compound & symmetry & functional & result \\
\hline
ordered W$_{0.5}$Mo$_{0.5}$ & C2/m & r2SCAN & stiffness coefficient c$_{46}$ 0.1 GPa \\
GaNi$_{15}$Cr$_{4}$ & P4/mmm & r2SCAN & product of resistivity and electron mean free path along the least favourable axis 27.3 ×10⁻¹⁶ Ω m²; spin polarisation of the current 31 % \\